First-principles data

formula; space group; case; functional; remark; result
Sc8AlInN10; P2/m; biaxially strained by +4.5% in the (001) plane, cell otherwise fixed; LDA; doubtful: the gap is so narrow that the bands may be inverted; harmonic mean of the directional hole effective masses 0.557 m0
TiSi3O8; P-4m2; -; rSCAN; doubtful; harmonic mean of the directional hole effective masses 1.547 m0
Hf3SiO8; Fmm2; constrained to the Hf3TiO8 lattice; GGA-PBE; -; harmonic mean of the directional hole effective masses 2.102 m0
Ga2Al2SnO8; C2/m; (001) biaxial strain, ε = +1%; GGA-PBEsol; doubtful; harmonic mean of the directional hole effective masses 2.961 m0
thortveitite-type indium germanate; C2/m; -; GGA-PBE; -; harmonic mean of the directional hole effective masses 1.168 m0
defect chalcopyrite HgAl2Te4; -; -; LDA; -; harmonic mean of the directional hole effective masses 0.230 m0
Mg3PAs; Pmm2; -; PW91; doubtful; harmonic mean of the directional hole effective masses 0.351 m0
GaBAl4N6; Cm; -; GGA-PBEsol; -; harmonic mean of the directional hole effective masses 0.772 m0
ruthenium diarsenide; Pnnm; constrained to the RuP2 lattice; AM05; doubtful: the gap is so narrow that the bands may be inverted; harmonic mean of the directional hole effective masses 0.251 m0
Si2GeO6; C2; uniaxial strain ∥ [100]: +1.5%, transverse dimensions constant; GGA-PBE; doubtful; harmonic mean of the directional hole effective masses 3.528 m0
ScSi2VO8; I-4m2; -; LDA; -; harmonic mean of the directional hole effective masses 2.096 m0
fresnoite (Ba2TiSi2O8); -; (001) biaxial strain, ε = +1.5%; GGA-PBE; doubtful; harmonic mean of the directional hole effective masses 2.680 m0
HfZrS4; Pc; constrained to the HfTiS4 lattice; GGA-PBEsol; -; harmonic mean of the directional hole effective masses 0.437 m0
WMoS4; P-6m2; -; LDA+SOC; -; harmonic mean of the directional hole effective masses 0.671 m0
Mg2HfGeO6; R3; (0001) biaxial strain, ε = +0.75%; GGA-PBE; doubtful; harmonic mean of the directional hole effective masses 1.198 m0
WMoTe4; Pmma; -; LDA; doubtful; harmonic mean of the directional hole effective masses 1.526 m0
Ruddlesden–Popper Ba3Zr2O7; -; shear strain of +1.5% between the [110] and [001] directions; GGA-PBEsol; doubtful; harmonic mean of the directional hole effective masses 1.348 m0
scandium aluminate; R-3c; at p = 10 GPa; r²SCAN; -; harmonic mean of the directional hole effective masses 0.931 m0
Ga4Al4P7Sb; Pm; -; GGA-PBEsol; -; harmonic mean of the directional hole effective masses 0.231 m0
Ge3Si3N8; R3; -; GGA-PBEsol; doubtful; harmonic mean of the directional hole effective masses 1.429 m0
Ge2ZrTiO6; R3m; -; GGA-PBE; -; "harmonic mean of the directional hole effective masses 1.583 m0; ΔE relative to Pmm2 -83.92 meV per atom"
strontium zirconate; Pm-3m; constrained to the SrTiO3 lattice; revTPSS; -; harmonic mean of the directional hole effective masses 0.569 m0
Ca2BiTaO6; I4/m; -; GGA-PBEsol; -; harmonic mean of the directional hole effective masses 0.492 m0
Pb2SnTiO6; R3m; uniaxial strain ∥ [0001]: +1.6%, transverse dimensions constant; LDA; -; harmonic mean of the directional hole effective masses 0.979 m0
rock-salt rubidium iodide; -; -; rSCAN; -; harmonic mean of the directional hole effective masses 1.199 m0
AlB3N4; Pm; shear strain of +1.8% between the [100] and [010] directions; LDA; -; harmonic mean of the directional hole effective masses 0.969 m0
HfGeSiO6; P2; -; SCAN; doubtful; harmonic mean of the directional hole effective masses 2.586 m0
Li3VO4; Pmn21; at 12 GPa; GGA-PBEsol; doubtful; harmonic mean of the directional hole effective masses 1.900 m0
LiCuBr2; P4/mmm; -; rSCAN; -; harmonic mean of the directional hole effective masses 0.754 m0
Mg2Sc2AlGaO8; Pm; -; GGA-PBE; doubtful; harmonic mean of the directional hole effective masses 2.125 m0
Mg3Zn5S8; Pm; -; GGA-PBEsol; -; harmonic mean of the directional hole effective masses 0.511 m0
rock-salt magnesium sulfide; Fm-3m; (001) biaxial strain, ε = -2%; GLLB-SC; -; harmonic mean of the directional hole effective masses 0.563 m0